Simulation summary

Formula & System & Theory & Displacement of In along the outward surface normal after 139.29 fs [Å] & Displacement of In along the outward surface normal after 162.51 fs [Å] & Displacement of In along the outward surface normal after 193.27 fs [Å] & Displacement of In along the outward surface normal after 227.64 fs [Å] \\
\hline
clean InAs(110) & recoil ejection of In from the surface, outward normal impulse on the indium atom, bound to the surface via 3 arsenic neighbors and recessed 0.72 Å from the highest atom, recoil energy 6.49 eV, one trajectory in a 1.57 nm² cell at 0 K & r2SCAN molecular dynamics & 3.56 & 4.01 & 4.54 & 5.08 \\